Calculated properties

Task: estimate the r²SCAN, with independent particles result for 6H-BaFeO<sub>3</sub> (P6<sub>3</sub>/mmc, hexagonal).
Answer: film's extinction coefficient k at 365 nm 1.60 and film's refractive index n at 365 nm 1.86

Q: What does r²SCAN, with independent particles give for MnAuSe4 (P2/m)?
A: The film's extinction coefficient k at 365 nm is 1.88 and the film's refractive index n at 365 nm is 2.51.

Task: estimate the r²SCAN, with independent particles result for monoclinic ZrTaO<sub>4</sub> (P2<sub>1</sub>/c, monoclinic).
Answer: film's extinction coefficient k at 365 nm 0.02 and film's refractive index n at 365 nm 2.00

Task: estimate the r²SCAN, with independent particles result for trigonal ZrNb<sub>2</sub>C<sub>3</sub> (P-3m1, trigonal).
Answer: film's extinction coefficient k at 365 nm 1.89 and film's refractive index n at 365 nm 3.87